Simulation summary

[HSE06 hybrid DFT] Au4In4Sn3Sb (P1), neutral Au-site vacancy (next to 5 In and 3 Sn), 36 atoms per supercell, pure elements as reference (remark: doubtful: it includes the strain energy of another functional's geometry): E_form = 1.00 eV
[SevenNet-0 (machine-learned potential)] WRuCu2Al6 (C2), substitutional Ni on the Cu site (14-fold site), substituted fraction x = 1/6: substitution energy E_sub = -0.47 eV